Simulation summary

rhombohedral LiO6Ti2Y (No. 146) by PET-MAD-S 1.6 (machine-learned potential) -> V/N 10.9 A^3/atom
hexagonal Au2GaZn (No. 194) by r2SCAN -> V/N 17.4 A^3/atom